Simulation summary

compound & symmetry & system & theory & remark & result \\
\hline
rhombohedral CaYTeSe(11$\bar{2}$0) slab & R3m, rhombohedral & 4.2-Å-thick slab & MVS & - & near-Fermi-level density of states (DOS, window half-width ≈ 0.2 eV) 0.895 states/eV per atom \\
orthorhombic dilithium peroxide(0 0 1) slab & Pnma, orthorhombic & 15.4-Å-thick slab & rVV10 & - & valence band maximum below the vacuum level 4.02 eV \\
monoclinic RhAu$_3$Cu$_4$(1 0 0) slab & C2/m, monoclinic & 8.0-Å-thick slab & HSE06 & - & calculated E$_g$ 0.00 eV \\
chalcopyrite cadmium tin diarsenide & I$\bar{4}$2d, tetragonal & Y incorporated on the Cd sublattice, 1 of 8 replaced & r²SCAN & - & calculated highest occupied to lowest unoccupied eigenvalue gap 0.000 eV \\
monoclinic Hf$_2$NiSi$_2$ & C2/m, monoclinic & - & SevenNet-0 (machine-learned potential) & - & mean atomic volume 15.7 Å3/atom \\
monoclinic Pt$_5$Ge & C2/m, monoclinic & - & r²SCAN & - & near-Fermi-level density of states (DOS, window half-width ≈ 0.4 eV) 0.746 states/eV per atom \\
tetragonal Ti$_4$NiZn(1 1 0) slab & P4/mmm, tetragonal & 6.3-Å-thick slab & r2SCAN+rVV10 & doubtful: it includes the strain energy of another functional's geometry & E$_{surf}$ 2.14 J m-2 \\
monoclinic KGeF$_2$Cl(0 1 0) slab & P2$_1$/m, monoclinic & 11.7-Å-thick slab & HISS & - & calculated E$_g$ 5.22 eV \\
monoclinic PtSbAs(0 0 1) slab & P2$_1$/c, monoclinic & 12.5-Å-thick slab & r2SCAN+SOC & doubtful: it includes the strain energy of another functional's geometry & E$_{surf}$ 0.84 J m-2 \\
monoclinic CdZn$_5$O$_6$ & Cm, monoclinic & - & rSCAN & - & calculated E$_g$ 0.89 eV \\
Cs2PoI6 & Fm-3m & (111) surface, 20.3 Å film & r²SCAN & - & E$_{surf}$ 0.06 J m-2 \\
tetragonal Pt$_3$Al & P4/mbm, tetragonal & Au incorporated on the Pt sublattice (site 2 of 3), 1 of 24 replaced & PBEsol & - & energy of substitution 0.47 eV \\
Mg2Cu3Ga & P63/mmc & - & HSE06 & doubtful & near-Fermi-level density of states (DOS, window half-width ≈ 0.4 eV) 0.205 states/eV per atom \\
orthorhombic FeCo$_5$(0 1 0) slab & Cmmm, orthorhombic & 5.3-Å-thick slab & HSE06 & - & near-Fermi-level density of states (DOS, window half-width ≈ 0.2 eV) 0.312 states/eV per atom; spin polarization near the Fermi level -18.46 %; max. atomic spin moment m$_s$ 3.280 μB \\
tetragonal MoPd$_7$ & I4/mmm, tetragonal & - & PBEsol & - & calculated E$_g$ 0.00 eV \\
Mg$_2$MnCl$_6$ & - & O incorporated on the Cl sublattice (next to 1 Mg and 2 Mn) in a sheet, 1 of 18 replaced & PBEsol & - & valence band maximum below the vacuum level 5.90 eV \\
triclinic Sn$_3$Ge$_9$Si$_2$ & P1, triclinic & neutral Si-on-Sn antisite (site 1 of 3), 28-atom supercell & HSE06 & - & calculated widest band gap in the vicinity of the Fermi level 0.413 eV; calculated highest occupied to lowest unoccupied eigenvalue gap 0.413 eV \\
tetragonal YScRuAg(1 1 0) slab & P4mm, tetragonal & 11.7-Å-thick slab & HSE12s+SOC & - & near-Fermi-level density of states (DOS, window half-width ≈ 0.2 eV) 0.603 states/eV per atom \\
rhombohedral Ga$_4$AlP$_3$As$_2$ & R3m, rhombohedral & - & r²SCAN & - & cell parameter a 3.919 Å; c 47.98 Å \\
Fe2Ni7 & P-31m & neutral Ni vacancy (next to 6 Fe and 6 Ni), 27-atom cell, Ni-rich & r²SCAN & - & energy of formation 1.76 eV \\
trigonal SnGe$_4$Si & P3m1, trigonal & As incorporated on the Ge sublattice (next to 1 Si and 3 Sn), 1 of 16 replaced & WC & doubtful: it includes the strain energy of another functional's geometry & energy of substitution 0.00 eV \\
monoclinic In$_2$Ga$_2$Al$_3$N$_7$ & Cm, monoclinic & Mg incorporated on the Al sublattice (site 3 of 3), 1 of 6 replaced & PBEsol & - & energy of substitution 2.94 eV \\
tetragonal Ca$_5$Zn$_4$Ga(1 0 1) slab & P4/mmm, tetragonal & 3.5-Å-thick slab & r²SCAN & - & E$_{surf}$ 0.89 J m-2 \\
t-zirconium(IV) oxide & - & Ir incorporated on the Zr sublattice, 1 of 16 replaced & r²SCAN & - & cell spin magnetic moment 1 μB; max. atomic spin moment m$_s$ 0.570 μB \\